Formula, Symmetry, System, Functional, Epitaxial strain on Si(001) (best simple match) [%], Minimal coincident interface area (MCIA) with Si(001) at 2% tolerance [Å²], Strain energy on Si(001) [meV per atom]
ZrTaN3, Pnma, substrate: Si(001), r2SCAN, 0.7, 59, 0.9